Simulation summary

formula, space group, system, theory, remark, result
amorphous SiO2 on amorphous InGaZnO4 (model 2), -, Si atom (bonded to 1 H at 1.53 Å and 3 O at 1.58 to 1.60 Å; bonded to the added H; 3.4 Å into the amorphous SiO2 from the interface) at an O vacancy with added 2 H (charge +2; 1.1 Å into the amorphous SiO2 from the interface) in a stack, HSE06, one small model of the interface, intrinsic-atomic-orbital (IAO) charge of Si (ground state) 1.68 e
"orthorhombic antipolar HfO2 (space group No. 61, Pbca) containing strontium on 3.12% of its cation sites and charge-balancing oxygen vacancies on 1.56% of its O sites", -, "+2% biaxial strain relative to the polar phase's (001) plane, lowest-energy orientation for this phase, one Hf31SrO63 SQS cell", r²SCAN+rVV10, -, mean Bader charge of Sr 1.60 e; mean Bader charge of Hf 2.73 e; mean Bader charge of O -1.37 e
amorphous SiO2 (densified), -, "reaction Si-O + H2 → Si-H + H-O of one molecule with one Si-O bond, for one representative 1.63 Å Si–O bond, attacked Si coordinated by 4 O, leaving O by 2 Si, Si–O–Si angle 131°", PBE0-D3(BJ) on r²SCAN+rVV10 geometries, not checked against measurements; the glass is a bond-switching model, energy of the molecule beside the bond before it reacts (relative to the free gas and the empty glass) -0.03 eV
the aqueous cleavage of the Zr-O bond of Zr(OH)3-OZr(OH)3 (a cluster model of ZrO2) by F⁻, -, "2 further explicit waters, etchant at 1 mol/L, a path on which the metal first binds the new group", PBE0-D3(BJ)/SMD//B3LYP-D4, "this method missed its lab check; includes the metal's uptake of water; the metal may hold too few waters; forms with a further bridge, which can be much lower, were left out", Gibbs energy of the product complex relative to the separated reactants (25 °C) -33.7 kJ/mol
MgZnO2, "Pmc2_1, #26", "substitutional Ir impurity at the Zn site, ordered alloy, chemical potentials referenced to the elemental phases", r²SCAN with HSE06 band edges, not checked against measurements, formation energy with Fermi level in mid gap 4.83 eV; most stable charge with Fermi level in mid gap 1 e
rock-salt magnesium oxide, -, "substitutional N impurity at the O site next to a substitutional N impurity at the O site, charge +4, C2v symmetry, atom: one of the defect's two N, with 1 N and 4 Mg as neighbours", r²SCAN, -, "single-atom (Einstein) wavenumber (stiffest axis, with all other atoms held) 1490 cm-1; single-atom (Einstein) wavenumber (middle axis, with all other atoms held) 507 cm-1; single-atom (Einstein) wavenumber (softest axis, with all other atoms held) 227 cm-1"
HfZrO4 (HZO), "Pc, #7", "substitutional Ag impurity at the Hf site, polar orthorhombic phase, Hf and Zr in alternate (001) planes, charge 0, spin 1/2, about C1 symmetry, nucleus: Zr with 7 O at 2.09 to 2.26 Å, 2.09 Å from the atom with the most spin", HSE06, hardly checked against measurements for such a metal; the isotropic part is numerically unsure by about 3 MHz; the isotropic part lacks core polarization, isotropic ⁹¹Zr hyperfine coupling a 8.88 MHz
gaseous TaF5(OMe2), -, name: (dimethyl ether)pentafluorotantalum, binary-encounter-Bethe (BEB) theory on G0W0 levels//ωB97X-D3(BJ), not checked against measurements, total electron-impact ionization cross section at 200 eV 15.0 Å²; total electron-impact ionization cross section at 500 eV 9.63 Å²; total electron-impact ionization cross section at 1000 eV 6.07 Å²